Simulation summary

formula; symmetry; case; functional; remark; result
vapor-phase oxidative addition (OA) step Ru(CH2CHCHCH2)(CO)2 + SiH4 → RuH(CH2CHCHCH2)(SiH3)(CO)2; -; -; ωB97M-V//ωB97X-D3(BJ); -; "Eckart tunnelling correction κ for the highest-energy TS at 100 °C 1; Eckart tunnelling correction κ for the highest-energy TS at 200 °C 1; Eckart tunnelling correction κ for the highest-energy TS at 300 °C 1; Eckart tunnelling correction κ for the highest-energy TS at 400 °C 1"
[Co(H3SiO4)(H2O)5]⁺ dissolved in water; -; "octahedral, quartet, ligand bound by 1 O, protonated at O ×3; ligand, in any protonation state: silicate"; B3LYP-D4/C-PCM with no outer waters; -; "Co–ligand bond length (O donor) 2.004 angstrom; r_min(Co–O_water) 2.142 angstrom; longest Co–water bond distance 2.166 angstrom"
amorphous In-Ga-Zn oxide (In:Ga:Zn = 1:3:6); -; "O atom (bonded to 4 Zn; to 3 Zn without the defect; 3.47 Å from the defect) at interstitial H (charge +1; as a hydroxyl; nearest metals Zn at 2.5 Å, Zn at 2.5 Å, In at 2.7 Å, Ga at 2.9 Å and Zn at 3.0 Å)"; HSE06 on r2SCAN geometries; "such values missed their lab check; a learned potential made the glass; the structure isn't a minimum in HSE06"; C_Q (e²qQ/h) of ¹⁷O 2.34 MHz
Hf; No. 194; bound vacancy–nitrogen pair, N adjacent to 5 Hf, relative to the vacancy-free host and N2 gas; r2SCAN+rVV10 on rescaled r2SCAN geometries; "not checked against measurements; a site further from the vacancy may bind it more"; "solution energy E_sol excluding zero-point energy -1.28 eV; zero-point-corrected dissolution energy (zero-point term from r²SCAN) -1.27 eV"